* adlayer of vtms on Al/Cu-terminated θ-CuAl2(101), 1.88 nm² cell, vtms: vinyltrimethylsilane, SiC5H12: RPBE//rev-vdW-DF2 (remark: not checked against measurements; the surface itself rearranges) adsorption energy per adsorbate averaged over the adlayer, 3.2 per square nanometre, negative if bound 0.96 eV
* adlayer of tmeda on Al-terminated Ni2Al3(10-11), 1.93 nm² cell, tmeda: tetramethylethylenediamine: r²SCAN+rVV10//rev-vdW-DF2 (remark: not checked against measurements) adsorption energy per adsorbate averaged over the adlayer, 0.5 per square nanometre, negative if bound -1.83 eV, adsorption energy per adsorbate averaged over the adlayer, 1.0 per square nanometre, negative if bound -1.71 eV, adsorption energy per adsorbate averaged over the adlayer, 1.6 per square nanometre, negative if bound -1.53 eV, adsorption energy per adsorbate averaged over the adlayer, 2.1 per square nanometre, negative if bound -1.34 eV
* adlayer of NO on Al-terminated D023-ZrAl3(110), supercell area of 1.47 nm²: rev-vdW-DF2 (remark: not checked against measurements; the surface itself rearranges; at best metastable in rev-vdW-DF2) adsorption energy per adsorbate averaged over the adlayer, 4.1 per square nanometre, negative if bound -3.04 eV, adsorption energy per adsorbate averaged over the adlayer, 5.4 per square nanometre, negative if bound -2.93 eV, adsorption energy per adsorbate averaged over the adlayer, 7.5 per square nanometre, negative if bound -2.72 eV